According to DFT-PBEsol, a Si-for-Al substitution (10-fold site) in ScV₄Al₈ (I4/mmm) (1-in-16 replacement) (remark: doubtful: it relaxed to a cell whose proportions differ from the given one's by over 8%) has a substitutional energy of -0.59 eV. According to rev-vdW-DF2, a Br-for-Se substitution (site 4 of 4) in ordered In₀.₅Ga₀.₅Se (P3m1) (1-in-16 replacement) has a substitutional energy of 0.32 eV. According to DFT (r2SCAN), a Bi-for-Nb substitution in A15 Nb₃Au (1-in-24 replacement) has a substitutional energy of 1.09 eV. According to DFT (r2SCAN), a Sn-for-In substitution (9-fold site) in La₅In₃O (Fmmm) (1-in-12 replacement) has a substitutional energy of -0.71 eV. According to PET-OMat-S (machine-learned potential), a Hf-for-Zr substitution (7-fold site) in Zr₅Ge₄ (P6₃/mcm) (1-in-20 replacement) has a substitutional energy of 0.28 eV. According to DFT-PBEsol, a vanadium-for-Ti substitution in Sr₃Ti₂RhO₉ (P3̄m1) (1-in-6 replacement) has a substitutional energy of 1.40 eV. At the r2SCAN+D3(BJ)-ATM level, a Cu-for-Zn substitution in Zn₂AlNO₂ (Cmc2₁) (1-in-12 replacement) shows a substitutional energy of 2.38 eV. According to GAM, an In-for-Au substitution (site 1 of 3) in Ba₂Au₄Sn₃Sb (C222) (1-in-12 replacement) (remark: doubtful: it includes the strain energy of another functional's geometry) has a substitutional energy of 0.29 eV. According to DFT (LDA), Cd substituting for In in In2Ga4As3Sb3 (P31m) (1 in 6) (remark: doubtful: it includes the strain energy of another functional's geometry) has a substitutional energy of 0.48 eV. At the hybrid DFT (HSE06) level, a N-for-O substitution in SrLu₂O₄ (I4₁/amd) (1-in-16 replacement) (remark: doubtful: it includes the strain energy of another functional's geometry) shows a substitutional energy of 5.64 eV. At the DFT-PBEsol level, a S-for-I substitution (site 1 of 3) in CsBe₂I₅ (C2) (1-in-20 replacement) shows a substitutional energy of 1.42 eV. According to DFT-PBEsol, a Li-for-Ni substitution in hexagonal Ni₃Sn (1-in-18 replacement) has a substitutional energy of -0.13 eV. At the r2SCAN+rVV10 level, In substituting for Pd in PtPdNi6 (P4/mmm) (1 in 4) (remark: doubtful: it includes the strain energy of another functional's geometry) shows a substitutional energy of -0.18 eV. At the DFT (r2SCAN) level, a Sc-for-Al substitution in τ-MnAl (P4/mmm) (1-in-16 replacement) shows a substitutional energy of 0.97 eV. At the DFT (LDA) level, an In-for-Pt substitution in cooperite (PtS) (1-in-16 replacement) (remark: doubtful: it includes the strain energy of another functional's geometry) shows a substitutional energy of -0.07 eV. At the r2SCAN+D3(BJ)-ATM level, P substituting for S (site 2 of 4) in Hf2S2SeTe (P1) (1 in 8) shows a substitutional energy of 2.51 eV. According to DFT (LDA), a Sn-for-Al substitution in ScAl₂Si (P4/mmm) (1-in-16 replacement) (remark: doubtful: it includes the strain energy of another functional's geometry) has a substitutional energy of 0.60 eV. According to PET-MAD-S 1.6 (machine-learned potential), a Se-for-B substitution in CrB-type NiB (1-in-12 replacement) has a substitutional energy of 4.12 eV. At the MACE-MPA-0 (machine-learned potential) level, a W-for-Ta substitution in TaS₂ (R3̄m) (1-in-8 replacement) (remark: doubtful: it includes the strain energy of another functional's geometry) shows a substitutional energy of 1.30 eV. According to hybrid DFT (HSE06), an As-for-P substitution in Ni₈In₂P (P4/mmm) (1-in-4 replacement) has a substitutional energy of 1.01 eV. According to MS-B86bl, a Zn-for-Al substitution in AlB₂ (P6/mmm) (1-in-8 replacement) has a substitutional energy of 0.78 eV. At the DFT (LDA) level, a Cd-for-In substitution in CuInSiTe₄ (I4̄) (1-in-5 replacement) shows a substitutional energy of 0.39 eV. According to SCAN+rVV10, a vanadium-for-Al substitution in zinc-blende AlP (1-in-27 replacement) (remark: doubtful: it includes the strain energy of another functional's geometry) has a substitutional energy of 1.28 eV. According to r2SCAN+D3(BJ)-ATM, a P-for-N substitution (site 5 of 5) in Sc₃In₃Ga₂N₈ (C2/m) (1-in-24 replacement) has a substitutional energy of 2.54 eV. According to DFT (r2SCAN), an In-for-Sn substitution (site 6 of 6) in ordered Sn₀.₆Ge₀.₄ (Cm) (1-in-18 replacement) has a substitutional energy of -0.13 eV. At the DFT (r2SCAN) level, an Al-for-Ge substitution (5-fold site) in Ni₂ZrGe₂ (P4/nmm) (1-in-16 replacement) shows a substitutional energy of 0.44 eV. According to PET-OMat-S (machine-learned potential), Ge substituting for Sn in Cs2ZnSnTe4 (I-42m) (1 in 4) has a substitutional energy of 0.44 eV. At the hybrid DFT (HSE06) level, a Cr-for-vanadium substitution in a sheet of HfVS₂Se₂ (1-in-6 replacement) shows a substitutional energy of 0.84 eV. According to PET-OMat-S (machine-learned potential), a Te-for-P substitution in Mg₂Sn₂PAs₃ (C2) (1-in-4 replacement) has a substitutional energy of -0.05 eV. According to MS0, a Se-for-Te substitution (site 2 of 2) in ScTe (P6₃/mmc) (1-in-16 replacement) has a substitutional energy of -0.67 eV. At the DFT-PBEsol level, an Au-for-vanadium substitution in zircon-type LuVO₄ (1-in-8 replacement) (remark: doubtful: two programs disagree under PBEsol) shows a substitutional energy of 11.81 eV. At the PET-MAD-S 1.6 (machine-learned potential) level, a Pb-for-Zr substitution in Hf₂ZrTiN₄ (P4/mmm) (1-in-4 replacement) shows a substitutional energy of 7.44 eV.